| Compound | Space group | Case | Method | Calculated band gap [eV] |
|---|---|---|---|---|
| Hf2Mo | Cmcm, No. 63 | - | AM05 | 0.00 |
| Cu2CdSiSeTe3 | Cm, No. 8 | -3% strain applied along the [100] axis | evGW0@r2SCAN | 0.99 |
| MgZnSe2 | R-3m, No. 166 | biaxially strained by -3.6% in the (10-10) plane, cell otherwise fixed | SCAN+rVV10 | 0.71 |
| Sn2As2Te5 | P-3m1, No. 164 | - | HSE06 | 0.30 |